Within rev-vdW-DF2, incoming C atom adsorbed on Rh(111) with 4.0 N per nm² already on the surface (periodic surface cell of 1.01 square nanometres) (remark: the layer rearranges into a higher form than its reference, and a lower one may exist) is found to have a shortest C–Rh bond length between adsorbate and surface of 1.88 Å.